Calculated properties

MgBe2P2 (P-3m1) was studied in diffusion Monte Carlo on cohesion (with LDA's fixed nodes), where its E<sub>coh</sub> (DMC) equals 3.55 eV atom⁻¹.
Within diffusion Monte Carlo on cohesion (with LDA's fixed nodes), 3R-zirconium(II) chloride is found to have an E<sub>coh</sub> (DMC) of 4.84 eV atom⁻¹.
Ba3Zr3O6N2 (C2/m) was studied in diffusion Monte Carlo on cohesion (with LDA's fixed nodes), where its E<sub>coh</sub> (DMC) equals 6.55 eV atom⁻¹.
BeCa<sub>2</sub>N<sub>4</sub>Y<sub>2</sub> (P4/nmm) was studied in diffusion Monte Carlo on cohesion (with LDA's fixed nodes), where its E<sub>coh</sub> (DMC) equals 5.36 eV atom⁻¹.